Simulation summary

With DD-r²SCANH, we obtain for neutral interstitial helium in MnTiF6 in Fm-3m (32-atom cell) a theoretical widest gap near the Fermi level of 6.159 eV, a theoretical gap between filled and empty levels of 6.159 eV, a net spin moment of the cell of 20 μB and a largest spin moment on one atom of 4.500 μB.
Calculations on a sulfur atom occupying a tellurium lattice site in stannite Cu2CdSnTe4 (25% S) with GGA-PBEsol yield a theoretical widest gap near the Fermi level of 0.239 eV and a theoretical gap between filled and empty levels of 0.000 eV.
Calculations on a neutral vacant vanadium site in NiSe2V2O10 in P-1 (30-atom cell) with r²SCAN+rVV10 yield a theoretical widest gap near the Fermi level of 0.417 eV and a theoretical gap between filled and empty levels of 0.417 eV.
With HSE, we obtain for an antimony atom occupying a selenium lattice site in K2HgSeTe in P2_1/m (1 in 6) a theoretical widest gap near the Fermi level of 1.295 eV, a theoretical gap between filled and empty levels of 1.295 eV, a net spin moment of the cell of 1 μB and a largest spin moment on one atom of 0.371 μB.